First-principles data

When K solute in N1 Nb2 (space group P$\bar{3}$1m) (rich limits set by the pure elements or spontaneous vacancies, ignoring other compounds) is calculated with RPBE on r2SCAN geometries (remark: the same calculation in r2SCAN missed its lab check), the activation energy for Nb-vacancy-mediated diffusion at equilibrium under Nb-rich conditions, referenced to the most stable site is 5.45 eV and the equilibrium activation energy for diffusion by the Nb vacancy mechanism, relative to its most stable site (N-rich limit) is 4.23 eV.